{"formula": "Cu2AuZn", "sg": "P4/mmm", "case": "197Au Mössbauer spectrum", "xc": "r²SCAN", "electric quadrupole splitting at the gold nucleus [mm/s]": -0.72, "EFG tensor eigenvalue V_zz for Au [×10²¹ V/m²]": -6.76, "η of the EFG at Au": 0.00}
{"formula": "IrFe3Nb2", "sg": "P63/mmc", "case": "193Ir Mössbauer spectrum", "xc": "r²SCAN", "electric quadrupole splitting at the iridium nucleus [mm/s]": 0.39, "EFG tensor eigenvalue V_zz for Ir [×10²¹ V/m²]": 2.56, "η of the EFG at Ir": 0.00}
{"formula": "In2AuAgPd2Zr2", "sg": "P-4m2", "case": "197Au Mössbauer spectrum", "xc": "r²SCAN", "electric quadrupole splitting at the gold nucleus [mm/s]": -0.01}
{"formula": "AuCu4Ca2As3", "sg": "P-4m2", "case": "197Au Mössbauer spectrum", "xc": "r²SCAN", "electric quadrupole splitting at the gold nucleus [mm/s]": 1.13, "EFG tensor eigenvalue V_zz for Au [×10²¹ V/m²]": 10.7, "η of the EFG at Au": 0.00}
{"formula": "Ag3Au", "sg": "Pmmm", "case": "197Au Mössbauer spectrum", "xc": "r²SCAN", "electric quadrupole splitting at the gold nucleus [mm/s]": -0.68, "EFG tensor eigenvalue V_zz for Au [×10²¹ V/m²]": -6.09, "η of the EFG at Au": 0.61}
{"formula": "Al4AuY", "sg": "Cmcm", "case": "197Au Mössbauer spectrum", "xc": "r²SCAN", "electric quadrupole splitting at the gold nucleus [mm/s]": 0.77, "EFG tensor eigenvalue V_zz for Au [×10²¹ V/m²]": 7.18, "η of the EFG at Au": 0.17}
{"formula": "CuIrMg", "sg": "Imma", "case": "193Ir Mössbauer spectrum", "xc": "r²SCAN", "electric quadrupole splitting at the iridium nucleus [mm/s]": -4.12, "EFG tensor eigenvalue V_zz for Ir [×10²¹ V/m²]": -26.6, "η of the EFG at Ir": 0.11}
{"formula": "InAuHf", "sg": "I4/mmm", "case": "197Au Mössbauer spectrum", "xc": "r²SCAN", "electric quadrupole splitting at the gold nucleus [mm/s]": -1.63, "EFG tensor eigenvalue V_zz for Au [×10²¹ V/m²]": -15.4, "η of the EFG at Au": 0.00}
{"formula": "K6Au2ICl3", "sg": "C2/m", "case": "197Au Mössbauer spectrum", "xc": "r²SCAN+rVV10", "electric quadrupole splitting at the gold nucleus [mm/s]": 0.44, "EFG tensor eigenvalue V_zz for Au [×10²¹ V/m²]": 4.14, "η of the EFG at Au": 0.23}
{"formula": "AgIrMg2", "sg": "P4/mmm", "case": "193Ir Mössbauer spectrum", "xc": "r²SCAN", "electric quadrupole splitting at the iridium nucleus [mm/s]": -2.62, "EFG tensor eigenvalue V_zz for Ir [×10²¹ V/m²]": -17.0, "η of the EFG at Ir": 0.00}
{"formula": "IrMg5", "sg": "C2/m", "case": "193Ir Mössbauer spectrum", "xc": "r²SCAN", "electric quadrupole splitting at the iridium nucleus [mm/s]": 1.09, "EFG tensor eigenvalue V_zz for Ir [×10²¹ V/m²]": 6.53, "η of the EFG at Ir": 0.70}
{"formula": "Al3Ir2NiZr2Sc", "sg": "Amm2", "case": "193Ir Mössbauer spectrum", "xc": "r²SCAN", "electric quadrupole splitting at the iridium nucleus [mm/s]": 6.14, "EFG tensor eigenvalue V_zz for Ir [×10²¹ V/m²]": 39.8, "η of the EFG at Ir": 0.05}
{"formula": "Au2Pd7Ta3", "sg": "I4/mmm", "case": "197Au Mössbauer spectrum", "xc": "r²SCAN", "electric quadrupole splitting at the gold nucleus [mm/s]": -0.55, "EFG tensor eigenvalue V_zz for Au [×10²¹ V/m²]": -5.20, "η of the EFG at Au": 0.00}
{"formula": "IrNiFe2", "sg": "I4/mmm", "case": "193Ir Mössbauer spectrum", "xc": "r²SCAN", "electric quadrupole splitting at the iridium nucleus [mm/s]": -0.09, "EFG tensor eigenvalue V_zz for Ir [×10²¹ V/m²]": -0.57, "η of the EFG at Ir": 0.00}
{"formula": "Rh6IrPd", "sg": "P4/mmm", "case": "193Ir Mössbauer spectrum", "xc": "r²SCAN", "electric quadrupole splitting at the iridium nucleus [mm/s]": -0.35, "EFG tensor eigenvalue V_zz for Ir [×10²¹ V/m²]": -2.28, "η of the EFG at Ir": 0.00}
{"formula": "InIr2Y4Ge4", "sg": "C2/m", "case": "193Ir Mössbauer spectrum", "xc": "r²SCAN", "electric quadrupole splitting at the iridium nucleus [mm/s]": 2.05, "EFG tensor eigenvalue V_zz for Ir [×10²¹ V/m²]": 12.1, "η of the EFG at Ir": 0.77}
{"formula": "AuGaS2", "sg": "R-3m", "case": "197Au Mössbauer spectrum", "xc": "r²SCAN", "electric quadrupole splitting at the gold nucleus [mm/s]": -5.11, "EFG tensor eigenvalue V_zz for Au [×10²¹ V/m²]": -48.2, "η of the EFG at Au": 0.00}
{"formula": "Ir2La3", "sg": "R-3", "case": "193Ir Mössbauer spectrum", "xc": "r²SCAN", "electric quadrupole splitting at the iridium nucleus [mm/s]": -2.58, "EFG tensor eigenvalue V_zz for Ir [×10²¹ V/m²]": -15.9, "η of the EFG at Ir": 0.55}
{"formula": "AuAg2La3", "sg": "P4/mmm", "case": "197Au Mössbauer spectrum", "xc": "r²SCAN", "electric quadrupole splitting at the gold nucleus [mm/s]": -0.35, "EFG tensor eigenvalue V_zz for Au [×10²¹ V/m²]": -3.27, "η of the EFG at Au": 0.00}
{"formula": "IrLaB", "sg": "Cmce", "case": "193Ir Mössbauer spectrum", "xc": "r²SCAN", "electric quadrupole splitting at the iridium nucleus [mm/s]": 7.55, "EFG tensor eigenvalue V_zz for Ir [×10²¹ V/m²]": 42.6, "η of the EFG at Ir": 0.98}
{"formula": "ZrCoIrIn", "sg": "F-43m", "case": "193Ir Mössbauer spectrum", "xc": "r²SCAN", "electric quadrupole splitting at the iridium nucleus [mm/s]": -0.11, "EFG tensor eigenvalue V_zz for Ir [×10²¹ V/m²]": -0.68, "η of the EFG at Ir": 0.00}
{"formula": "MgNiIr2B", "sg": "P4/mmm", "case": "193Ir Mössbauer spectrum", "xc": "r²SCAN", "electric quadrupole splitting at the iridium nucleus [mm/s]": 3.96, "EFG tensor eigenvalue V_zz for Ir [×10²¹ V/m²]": 22.6, "η of the EFG at Ir": 0.94}
{"formula": "Ba6RhAg2Au", "sg": "P21/c", "case": "197Au Mössbauer spectrum", "xc": "r²SCAN", "electric quadrupole splitting at the gold nucleus [mm/s]": 0.59, "EFG tensor eigenvalue V_zz for Au [×10²¹ V/m²]": 4.92, "η of the EFG at Au": 0.91}
{"formula": "Ir2La3Ge4", "sg": "C2/m", "case": "193Ir Mössbauer spectrum", "xc": "r²SCAN", "electric quadrupole splitting at the iridium nucleus [mm/s]": 1.90, "EFG tensor eigenvalue V_zz for Ir [×10²¹ V/m²]": 11.8, "η of the EFG at Ir": 0.49}
{"formula": "KAuI4O12", "sg": "C2", "case": "197Au Mössbauer spectrum", "xc": "r²SCAN", "electric quadrupole splitting at the gold nucleus [mm/s]": 1.48, "EFG tensor eigenvalue V_zz for Au [×10²¹ V/m²]": 13.8, "η of the EFG at Au": 0.19}
{"formula": "In2AuPt", "sg": "P-3m1", "case": "197Au Mössbauer spectrum", "xc": "r²SCAN", "electric quadrupole splitting at the gold nucleus [mm/s]": -4.11, "EFG tensor eigenvalue V_zz for Au [×10²¹ V/m²]": -38.8, "η of the EFG at Au": 0.00}
{"formula": "IrFeCuS4", "sg": "Imma", "case": "193Ir Mössbauer spectrum", "xc": "r²SCAN", "electric quadrupole splitting at the iridium nucleus [mm/s]": -1.63, "EFG tensor eigenvalue V_zz for Ir [×10²¹ V/m²]": -10.5, "η of the EFG at Ir": 0.17}
{"formula": "IrAgSrF6", "sg": "P-31c", "case": "193Ir Mössbauer spectrum", "xc": "r²SCAN", "electric quadrupole splitting at the iridium nucleus [mm/s]": -1.06, "EFG tensor eigenvalue V_zz for Ir [×10²¹ V/m²]": -6.85, "η of the EFG at Ir": 0.00}
{"formula": "IrTbSi3", "sg": "I4mm", "case": "193Ir Mössbauer spectrum", "xc": "r²SCAN", "electric quadrupole splitting at the iridium nucleus [mm/s]": -1.51, "EFG tensor eigenvalue V_zz for Ir [×10²¹ V/m²]": -9.76, "η of the EFG at Ir": 0.00}
{"formula": "AuRhMg4La2", "sg": "Amm2", "case": "197Au Mössbauer spectrum", "xc": "r²SCAN", "electric quadrupole splitting at the gold nucleus [mm/s]": 3.08, "EFG tensor eigenvalue V_zz for Au [×10²¹ V/m²]": 28.7, "η of the EFG at Au": 0.23}
{"formula": "AuPdMg2", "sg": "P4/mmm", "case": "197Au Mössbauer spectrum", "xc": "r²SCAN", "electric quadrupole splitting at the gold nucleus [mm/s]": -0.48, "EFG tensor eigenvalue V_zz for Au [×10²¹ V/m²]": -4.54, "η of the EFG at Au": 0.00}
{"formula": "AuSb2Xe2F12", "sg": "P-1", "case": "197Au Mössbauer spectrum", "xc": "r²SCAN+rVV10", "electric quadrupole splitting at the gold nucleus [mm/s]": -1.75, "EFG tensor eigenvalue V_zz for Au [×10²¹ V/m²]": -15.0, "η of the EFG at Au": 0.80}